crystal; space group; system; theory; remark; ¹³C Fermi contact term a [MHz]; ¹³C anisotropic hyperfine parameter b (A∥ = a + 2b) [MHz]
4H-SiC; P63mc; vacancy of C next to a vacancy of Si, 4H polytype, charge +1, spin 3/2, on the hexagonal site of C and the hexagonal site of Si, about C3v symmetry, nucleus: C with 3 Si at 1.84 to 1.85 Å, with the most spin, mean of 3 alike; r²SCAN on HSE06 geometries; "a state with opposed spins is lower; not HSE06's ground state; in a test radical the isotropic part was over 25% off the all-electron value"; 52.6; 21.6